First-principles data

Ge11Te23Se66 glass (at.%); r2SCAN+rVV10 (remark: a learned potential made the glass; this method failed its lab check; its conductivities tend to be low); thermal conductivity at 300 K from Allen-Feldman theory 0.127 W/mK; thermal diffusivity coefficient at 300 K 0.103 mm²/s
Sb23Te67Se10 glass (at.%); r2SCAN+rVV10 (remark: a learned potential made the glass; this method failed its lab check; its conductivities tend to be low); thermal conductivity at 300 K from Allen-Feldman theory 0.158 W/mK; thermal diffusivity coefficient at 300 K 0.136 mm²/s
HfO2–Y2O3–Nb2O5 glass (75 mol% HfO2, 21.2 mol% Y2O3, 3.8 mol% Nb2O5); r2SCAN+rVV10 (remark: a learned potential made the glass; this method failed its lab check; its conductivities tend to be low); thermal conductivity at 300 K from Allen-Feldman theory 0.852 W/mK; thermal diffusivity coefficient at 300 K 0.341 mm²/s
Ge20Sb26Se54 glass (at.%); r2SCAN+rVV10 (remark: a learned potential made the glass; this method failed its lab check; its conductivities tend to be low); thermal conductivity at 300 K from Allen-Feldman theory 0.158 W/mK; thermal diffusivity coefficient at 300 K 0.118 mm²/s
Al2O3–La2O3–HfO2 glass (70.1 mol% Al2O3, 16.8 mol% La2O3, 13.1 mol% HfO2); r2SCAN+rVV10 (remark: a learned potential made the glass; this method failed its lab check; its conductivities tend to be low); thermal conductivity at 300 K from Allen-Feldman theory 1.02 W/mK; thermal diffusivity coefficient at 300 K 0.431 mm²/s
TiO2–Ta2O5–Y2O3–ZrO2 glass (46.8 mol% TiO2, 16.9 mol% Ta2O5, 13 mol% Y2O3, 23.4 mol% ZrO2); r2SCAN+rVV10 (remark: a learned potential made the glass; this method failed its lab check; its conductivities tend to be low); thermal conductivity at 300 K from Allen-Feldman theory 0.927 W/mK; thermal diffusivity coefficient at 300 K 0.369 mm²/s
B38C31H11N20 glass (density 3.148 g/cm³); r2SCAN+rVV10 (remark: a learned potential made the glass; the glass is under strong stress; this method failed its lab check; its conductivities tend to be low); thermal conductivity at 300 K from Allen-Feldman theory 2.14 W/mK; thermal diffusivity coefficient at 300 K 0.889 mm²/s
In2O3–SnO2–Al2O3 glass (38.8 mol% In2O3, 45 mol% SnO2, 16.3 mol% Al2O3); r2SCAN+rVV10 (remark: a learned potential made the glass; this method failed its lab check; its conductivities tend to be low); thermal conductivity at 300 K from Allen-Feldman theory 0.795 W/mK; thermal diffusivity coefficient at 300 K 0.319 mm²/s